Computed values

r2SCAN meta-GGA predicts that a Ga atom (bonded to 5 O; 3.09 Å from the defect) at an O vacancy holding one H (charge -1; as H on metal; the missing O was bonded to 2 In and 1 Zn; nearest metals In at 1.6 Å, In at 1.8 Å, Zn at 2.2 Å, Zn at 2.6 Å and In at 3.4 Å) in amorphous InGaZnO4 of low density (5.24 g/cm³) (remark: not checked against measurements; a learned potential made the glass; metals trap two of the electrons, and in HSE06 such forms are almost never as stable as charge +1; without the cell's charged background, about 0.2 eV higher per unit of positive charge; with the core hole its sign may differ) has a Ga 1s binding energy shift without final-state effects, relative to the Ga average in the defect-free film of -0.29 eV and a Ga 1s binding energy shift without final-state effects, relative to the same atom in the absence of the defect of 0.28 eV. PBEsol on r2SCAN+rVV10 geometries predicts that an MFM capacitor at V = 0 (film: Pca21 Hf₀.₅Zr₀.₅O₂ (001), both electrodes: Ag (111)) (monodomain ordered-alloy ferroelectric 8 cation layers thick, fcc Ag constrained to its in-plane lattice, abrupt interfaces, polarization with respect to Fm-3m fluorite) (remark: not checked against measurements) has an internal electric field along the film normal (positive along the polarization) of 0.9 MV/cm. scalar-relativistic LDA predicts that the He–Rb pair (neutral atoms, isolated) (energies in the center-of-mass system, collision at zero impact parameter, lowest state found) (remark: not checked against measurements) has an internuclear separation at closest approach for E = 1000 eV of 0.2451 Å and an internuclear separation at closest approach for E = 3000 eV of 0.1395 Å. r2SCAN meta-GGA predicts that P replacing Co at the coincidence heterointerface of CoSi(001) in the B20 structure and the Ti-terminated (111) face of TiN (substitutional solute on the Co sublattice at 1.0 Å from the interfacial plane, 1.15 nm² per solute, 6:15 supercell matching, rotation 0°, in-plane strain in TiN of 1.5% and -2.4%) (remark: not checked against measurements; an idealized interface, with no sites tried inside the TiN; the host has moments that may be an artifact; the interface was relaxed in a higher electronic state) has a segregation energy relative to a substitutional site in bulk CoSi (negative = favorable segregation) of -3.12 eV. rev-vdW-DF2 gives CH₃C(C)CHC(C)CH₂(a) → CH₃C(C)CH(a) + CH₂CC(a) on the ruthenium (101̄5) surface (remark: this method missed its lab check) a barrier height from the adsorbed reactant to the transition state of 1.20 eV. rev-vdW-DF2 gives the band of the O-H stretch of weakly hydrogen-bonded OH bonded to Si (4 modes per cell) at the reacting site before the step O-H* + MoOCl4 → O-MoOCl3* + HCl on α-cristobalite SiO2(101) with 4.9 single silanols per nm² (1.6 nm² cell) (remark: such values missed their lab check in r2SCAN+rVV10) an intensity-weighted harmonic frequency ΣI_iω_i/ΣI_i of 3538 1/cm. r2SCAN on r2SCAN+rVV10 geometries predicts that an N atom (bonded to N and C) of intact adsorbed benzotriazole on clean α-Al₂O₃(0001) (θ = 0.73 nm⁻²) (remark: less sure, as electrons probably drifted into a level that the hole pulls down) has a Bader atomic charge q(N) in the core-hole final state, hole charge counted of -0.70 e and a screening electrons gained by the adsorbate with the core hole (Bader count, which overstates charge transfer) of 0.14. CCSD(T)//ωB97X-D3(BJ) predicts that the gas-phase dissociative ionization e⁻ + SiBr(OMe)2 → Si(OMe)2⁺ + Br + 2 e⁻ (remark: not checked against measurements) has a thermochemical onset at 0 K of 10.57 eV. r2SCAN+rVV10 predicts that In single atom + V_Se(top) + V_Se(bottom), same column, in free-standing 1H-WSe₂ monolayer (remark: not checked against measurements; the saddle is unconfirmed) has an energy barrier for passing through the monolayer from the landing site of 3.19 eV. r2SCAN meta-GGA predicts that an In atom (bonded to 5 O; 2.13 Å from the defect) at an O vacancy (charge +2; the missing O was bonded to 2 In and 2 Zn; nearest metals Zn at 2.1 Å, In at 2.1 Å, In at 2.5 Å, Zn at 2.7 Å and Zn at 3.3 Å) in amorphous In-Ga-Zn oxide (In:Ga:Zn = 1:1:2) (remark: not checked against measurements; a learned potential made the glass; without the cell's charged background, about 0.2 eV higher per unit of positive charge; with the core hole its sign may differ) has an In 1s binding energy shift without final-state effects, relative to the In average in the defect-free film of 0.64 eV and an In 1s binding energy shift without final-state effects, relative to the same atom in the absence of the defect of 0.38 eV. RPBE + transition-state theory with r2SCAN vibrations predicts that silicon-on-iridium-site plus iridium monovacancy pair in iridium monosilicide in Pnma, orthorhombic (remark: the same calculation in r2SCAN missed its lab check on diffusion in compounds; the perfect crystal would probably distort at 0 K; a lower path may exist; the crystal distorts easily, so it may depend on the cell) has a log10 Dd ∥ c (defect diffusivity in cm²/s, T = 300 °C) of -26.3. ωB97X-D3(BJ) predicts that gaseous CBr2I (name: dibromoiodomethyl radical) has a ZPE of 0.148 eV.